DFT results

DFT-r2SCAN predicts that MgIn2O4 (magnesium indium oxide) in Cm has a hole mass (along a) of 2.8 m_e and a hole mass (along b) of 5.5 m_e.